TaC (Fm-3m), O_i migration, O2 atmosphere at 1 bar, treated as a dilute solid solution with no compound precipitation by PBEsol + harmonic transition-state theory on rescaled r2SCAN geometries and vibrations (remark: not checked against measurements) → common logarithm of the permeability coefficient in atoms per metre per second at 100 °C -23.1, common logarithm of the permeability coefficient in atoms per metre per second at 400 °C -4.9, common logarithm of the permeability coefficient in atoms per metre per second at 800 °C 3.6
bare Co(0001), MoCl5 adsorbed on a full inhibitor layer of (dimethylamino)trimethylsilane (bound by SiMe3(NMe2) → SiC5H14N* + ½ H2; 2.0 per nm²), 1.47 nm² cell by transition-state theory on r2SCAN+rVV10 (remark: not checked against measurements; the inhibitors move aside, over an unknown barrier; with estimated vibrations) → Arrhenius desorption activation energy of the intact molecule at 400 °C 4.51 eV, log10 of the pre-exponential factor for molecular desorption in s⁻¹ at 400 °C 17.9, log10[k_des,mol (s⁻¹)] at 250 °C -25.6, log10[k_des,mol (s⁻¹)] at 400 °C -15.9, log10[k_des,mol (s⁻¹)] at 550 °C -9.7
Lu3Ru2Ge3 (Cmcm), r2SCAN structure, axes a < b < c by HSE06 + Boltzmann transport with a constant mean free path (remark: the same calculation in r2SCAN missed its lab check; so anisotropic that a polycrystal's value can lie far from the mean) → Hall carrier density at 295 K from the absolute value of the average Hall coefficient 1.19 ×10²² cm⁻³, μ_Hall/ℓ (T = 295 K, MFP ℓ in nm) 1.53 cm²/(V s)
Si2H6* → SiH3SiH2* + H* on the Si-terminated Mo5Si3(110) surface by harmonic transition-state theory on RPBE//rev-vdW-DF2 (remark: it probably has a faster way to split; no saddle, as the path falls straight to the products; a reactant or product has no intact minimum) → log10 of the backward rate constant in site⁻¹ s⁻¹ at 300 °C and unit coverages 5.2
gas-phase dissociative electron attachment e⁻ + TeCl(OiPr) → TeCl⁻ + OiPr by ωB97M-V//ωB97X-D3(BJ) (remark: not checked against measurements) → thermochemical threshold Eth(0 K) -0.05 eV
H(ads) on Rh(111) precovered with acac (C5H7O2) at 1.9 ligands/nm², 1.57 nm² cell, acac: acetylacetonate by RPBE//rev-vdW-DF2 (remark: the same calculation in rev-vdW-DF2 missed its lab check on clean surfaces) → E_f [reference species: H2(g)] -0.30 eV
bare Pt(111), reaction Ru(tmm)(CO)3 → Ru(tmm)(CO)2* + CO* (Ru(tmm)(CO)3 = tricarbonyl(trimethylenemethane)ruthenium) at a full inhibitor layer of aniline (bound by aniline → aniline*; 1.8 per nm²), 1.67 nm² cell by rev-vdW-DF2//r2SCAN+rVV10 (remark: not checked against measurements; the inhibitors move aside, over an unknown barrier; the top may be a constrained point on the way into the layer) → TS energy relative to separated reactants 0.03 eV, inhibitor-induced shift in transition-state energy (inhibited minus uninhibited surface, each at its best site) 3.02 eV
O vacancy near the a-Al2O3/monolayer-WSe2 interface, 1.7 Å into the amorphous Al2O3 from interface 1, total charge +1, reaction: H in the O vacancy → the vacancy + H on a nearby anion by HSE06+D3(BJ) + transition-state theory with a kT/h prefactor (remark: one path at one site in one model; may include a change elsewhere in the stack; not checked against measurements) → log10(kf/s⁻¹) with zero-point energy correction at 125 °C -4.7, log10(kf/s⁻¹) with zero-point energy correction at 400 °C 2.7, log10 k_−1 (k_−1 in s⁻¹, reverse step, ZPE-corrected) at 125 °C -0.2, log10 k_−1 (k_−1 in s⁻¹, reverse step, ZPE-corrected) at 400 °C 5.4
aluminum-doped HfO2, antipolar orthorhombic phase (Pbca), 12.5% of cation sites doped, 3.12% of oxygen sites vacant as compensation, zero stress, one Hf28Al4O62 special quasirandom structure (SQS) by r2SCAN+rVV10 (remark: not checked against measurements) → min(apc, bpc, cpc) 4.960 Å, middle pseudocubic lattice parameter 5.018 Å, largest of the three pseudocubic cell lengths 5.161 Å
the gas-phase reaction Cd(OH)2 → Cd(OH) + OH by ωB97M(2)//PBE0-D3(BJ) (remark: not checked against measurements) → bond dissociation enthalpy (BDE) at 298 K 344.0 kJ mol⁻¹
short-circuited TiB2(0001)/HfO2(001)/TiB2(0001) capacitor with a polar Pca2_1 film and B-terminated electrodes, 8 cation layers thick, AlB2-type TiB2 strained to match the film, single domain with abrupt interfaces, polarization relative to cubic fluorite, layers numbered along the polarization direction by r2SCAN+rVV10 (remark: not checked against measurements) → out-of-plane component of the cation–anion relative polar displacement for cation layer 2 0.32 Å, out-of-plane component of the cation–anion relative polar displacement for cation layer 3 0.33 Å, out-of-plane component of the cation–anion relative polar displacement for cation layer 4 0.33 Å, out-of-plane component of the cation–anion relative polar displacement for cation layer 5 0.34 Å, out-of-plane component of the cation–anion relative polar displacement for cation layer 6 0.35 Å, out-of-plane component of the cation–anion relative polar displacement for cation layer 7 0.33 Å
amorphous HfO2 film surface with an areal OH density of 6.7/nm², reaction O-H* + AlMe2(OiPr) → O-AlMe2* + iPrOH (AlMe2(OiPr) = isopropoxodimethylaluminium), A = 1.19 nm² per cell by r2SCAN+rVV10 (remark: one patch of a glass that a learned potential made) → Bader charge of the reacting H atom at the transition state 0.64 e, Bader charge of the reacting Al atom at the transition state 2.47 e